DFT results

Task: estimate the ωB97X-D3(BJ) result for the gas-phase silylation Rh(hfac)(CO)2 + Si2H6 → Rh(SiH3)(CO)2 + SiH3OC(CF3)(CHC(CF3)(O)) (hfac: hexafluoroacetylacetonate).
Answer: entropy change of the reaction at 298 K and 1 bar 47.0 J/(mol K) and ΔZPE_rxn 1.5 kJ/mol

Task: estimate the ωB97X-D3(BJ) result for Al(CH3)3 + SiH2Cl2 → Al(SiHCl2)(CH3)2 + CH4 (silylation, gas phase).
Answer: entropy change of the reaction at 298 K and 1 bar -2.7 J/(mol K) and ΔZPE_rxn 5.1 kJ/mol

Q: What does ωB97X-D3(BJ) give for the gas-phase addition of HI to MoO2Br2 to form MoO(OH)Br2I?
A: The entropy change of the reaction at 298 K and 1 bar is -137.0 J/(mol K) and the ΔZPE_rxn is 14.8 kJ/mol.

Task: estimate the ωB97X-D3(BJ) result for the gas-phase reaction Hf(CH3O)3Cp + SiH(NH2)3 → HfH(CH3O)3 + Si(NH2)3(cyclo[CHCHCHCHCH]) (second reactant: a molecular model of a hydride on nitride; surface modeled: silicon nitride).
Answer: entropy change of the reaction at 298 K and 1 bar 15.9 J/(mol K) and ΔZPE_rxn -7.4 kJ/mol

Q: What does ωB97X-D3(BJ) give for the gas-phase ligand exchange TiF4 + Si2H6 → TiHF3 + SiH3SiH2F?
A: The entropy change of the reaction at 298 K and 1 bar is 29.1 J/(mol K) and the ΔZPE_rxn is -1.4 kJ/mol.

Task: estimate the ωB97X-D3(BJ) result for the bimolecular gas-phase abstraction step SiH3 + Nb(CH3)3Cl2 → SiH3Cl + Nb(CH3)3Cl.
Answer: entropy change of the reaction at 298 K and 1 bar 32.1 J/(mol K) and ΔZPE_rxn 0.9 kJ/mol

Q: What does ωB97X-D3(BJ) give for the ligand-exchange pathway from NbF5 + Al(CH3)3 to Nb(CH3)F4 + Al(CH3)2F in the gas phase?
A: The entropy change of the reaction at 298 K and 1 bar is 18.9 J/(mol K) and the ΔZPE_rxn is 1.4 kJ/mol.

Task: estimate the ωB97X-D3(BJ) result for the gas-phase addition of CH3OH to MoOCl3 to form Mo(CH3O)(OH)Cl3.
Answer: entropy change of the reaction at 298 K and 1 bar -169.7 J/(mol K) and ΔZPE_rxn 5.2 kJ/mol

Task: estimate the ωB97X-D3(BJ) result for RhCl(CO)2 + Si2H6 → Rh(SiH3)(CO)2 + SiH3Cl (silylation, gas phase).
Answer: entropy change of the reaction at 298 K and 1 bar 0.6 J/(mol K) and ΔZPE_rxn 1.7 kJ/mol

Task: estimate the ωB97X-D3(BJ) result for the gas-phase silylation WH2Cp2 + SiH4 → WH(SiH3)Cp2 + H2.
Answer: entropy change of the reaction at 298 K and 1 bar -23.9 J/(mol K) and ΔZPE_rxn -8.7 kJ/mol

Task: estimate the ωB97X-D3(BJ) result for the ligand-exchange pathway from AlH(CH3)2 + Zn(C2H5)2 to Al(C2H5)(CH3)2 + ZnH(C2H5) in the gas phase.
Answer: entropy change of the reaction at 298 K and 1 bar -1.9 J/(mol K) and ΔZPE_rxn -0.4 kJ/mol

Q: What does ωB97X-D3(BJ) give for the homogeneous gas-phase protolytic reaction between ZrF4 and HI producing ZrF3I and HF?
A: The entropy change of the reaction at 298 K and 1 bar is 7.6 J/(mol K) and the ΔZPE_rxn is 6.9 kJ/mol.

Q: What does ωB97X-D3(BJ) give for the gas-phase addition MoO2Br2 + NH3 → MoO(NH2)(OH)Br2?
A: The entropy change of the reaction at 298 K and 1 bar is -142.3 J/(mol K) and the ΔZPE_rxn is 6.2 kJ/mol.

Q: What does ωB97X-D3(BJ) give for MoCl5 + SiH3N(CH3)2 → Mo(N(CH3)2)Cl4 + SiH3Cl (ligand exchange, gas phase)?
A: The entropy change of the reaction at 298 K and 1 bar is -3.2 J/(mol K) and the ΔZPE_rxn is -0.9 kJ/mol.

Task: estimate the ωB97X-D3(BJ) result for the gas-phase reaction of PtCl2(CO)2 with H2O giving the oxidative-addition product PtH(OH)Cl2(CO)2.
Answer: entropy change of the reaction at 298 K and 1 bar -133.5 J/(mol K) and ΔZPE_rxn 3.1 kJ/mol

Task: estimate the ωB97X-D3(BJ) result for the gas-phase oxidative addition RhCp + H2 → RhH2Cp.
Answer: entropy change of the reaction at 298 K and 1 bar -119.5 J/(mol K) and ΔZPE_rxn 17.4 kJ/mol

Q: What does ωB97X-D3(BJ) give for the homogeneous gas-phase protolytic reaction between SiH2I2 and HCl producing SiH2ClI and HI?
A: The entropy change of the reaction at 298 K and 1 bar is 7.3 J/(mol K) and the ΔZPE_rxn is -1.4 kJ/mol.

Q: What does ωB97X-D3(BJ) give for the gas-phase ligand exchange Ni(acac)2 + BH3 → NiH(acac) + BH2OC(CH3)(CHC(CH3)(O)) (acac: acetylacetonate) (remark: a ground state's spin is unsure)?
A: The entropy change of the reaction at 298 K and 1 bar is 23.0 J/(mol K) and the ΔZPE_rxn is 9.4 kJ/mol.

Task: estimate the ωB97X-D3(BJ) result for the gas-phase abstraction Ru(C2H5)Cp(CO)2 + OH → Ru(C2H4)Cp(CO)2 + H2O.
Answer: entropy change of the reaction at 298 K and 1 bar 17.9 J/(mol K) and ΔZPE_rxn -5.5 kJ/mol

Q: What does ωB97X-D3(BJ) give for the gas-phase reaction WCl5 + Si(OOH)(OSiH3)3 → W(OOSi(OSiH3)3)Cl4 + HCl (second reactant: a molecular model of a hydroperoxide; surface modeled: silica) (remark: the new group bends back onto the metal, which a surface may not allow)?
A: The entropy change of the reaction at 298 K and 1 bar is -59.6 J/(mol K) and the ΔZPE_rxn is -10.1 kJ/mol.

Task: estimate the ωB97X-D3(BJ) result for the gas-phase protolysis Ru(EtCp)(dmpd) + HCl → Ru(dmpd)Cl + EtCpH (EtCpH: 1-ethylcyclopentadiene, dmpd: 2,4-dimethylpentadienyl).
Answer: entropy change of the reaction at 298 K and 1 bar 63.0 J/(mol K) and ΔZPE_rxn 6.5 kJ/mol

Task: estimate the ωB97X-D3(BJ) result for the gas-phase ligand exchange Si(OCH3)4 + BH3 → SiH(OCH3)3 + BH2OCH3.
Answer: entropy change of the reaction at 298 K and 1 bar 34.1 J/(mol K) and ΔZPE_rxn 7.8 kJ/mol

Q: What does ωB97X-D3(BJ) give for the gas-phase protolysis WCl5 + HI → WCl4I + HCl?
A: The entropy change of the reaction at 298 K and 1 bar is 3.4 J/(mol K) and the ΔZPE_rxn is 2.2 kJ/mol.

Task: estimate the ωB97X-D3(BJ) result for the gas-phase oxidative addition Rh(hfac)(CO)2 + H2 → RhH2(hfac)(CO)2 (hfac: hexafluoroacetylacetonate).
Answer: entropy change of the reaction at 298 K and 1 bar -102.2 J/(mol K) and ΔZPE_rxn 17.0 kJ/mol

Q: What does ωB97X-D3(BJ) give for the gas-phase reaction MoOF4 + cyclo[NHSiH2NHSiH2] → MoO(cyclo[NSiH2NHSiH2])F3 + HF (second reactant: a molecular model of a silazane ring of two Si; surface modeled: silicon nitride) (remark: a structure keeps a stray imaginary mode)?
A: The entropy change of the reaction at 298 K and 1 bar is -12.3 J/(mol K) and the ΔZPE_rxn is -6.3 kJ/mol.

Task: estimate the ωB97X-D3(BJ) result for the gas-phase abstraction Pt(CH3)3Cp + OH → Pt(CH2)(CH3)2Cp + H2O.
Answer: entropy change of the reaction at 298 K and 1 bar 6.6 J/(mol K) and ΔZPE_rxn -3.4 kJ/mol

Q: What does ωB97X-D3(BJ) give for the homogeneous gas-phase protolytic reaction between MoF5 and HI producing MoF4I and HF?
A: The entropy change of the reaction at 298 K and 1 bar is -10.4 J/(mol K) and the ΔZPE_rxn is 7.4 kJ/mol.

Task: estimate the ωB97X-D3(BJ) result for SiF4 + Si2H6 → SiH3SiF3 + SiH3F (silylation, gas phase).
Answer: entropy change of the reaction at 298 K and 1 bar 20.2 J/(mol K) and ΔZPE_rxn 0.7 kJ/mol

Task: estimate the ωB97X-D3(BJ) result for the gas-phase reaction HfCp2Cl2 + HOSiH2OSiH2OH → Hf(OSiH2OSiH2OH)Cp2Cl + HCl (second reactant: a molecular model of a pair of neighbouring silanols; surface modeled: silica).
Answer: entropy change of the reaction at 298 K and 1 bar -51.5 J/(mol K) and ΔZPE_rxn -9.1 kJ/mol

Task: estimate the ωB97X-D3(BJ) result for the bimolecular gas-phase abstraction step SiH3 + HfF4 → SiH3F + HfF3.
Answer: entropy change of the reaction at 298 K and 1 bar 13.4 J/(mol K) and ΔZPE_rxn 9.0 kJ/mol

Q: What does ωB97X-D3(BJ) give for the ligand-exchange pathway from AlH(CH3)2 + SiH2Cl2 to AlH2(CH3) + SiHCl2CH3 in the gas phase?
A: The entropy change of the reaction at 298 K and 1 bar is -5.0 J/(mol K) and the ΔZPE_rxn is -1.0 kJ/mol.

Task: estimate the ωB97X-D3(BJ) result for the gas-phase protolysis Pt(CH3)2(CO)2 + HCl → Pt(CH3)Cl(CO)2 + CH4.
Answer: entropy change of the reaction at 298 K and 1 bar -7.2 J/(mol K) and ΔZPE_rxn 7.6 kJ/mol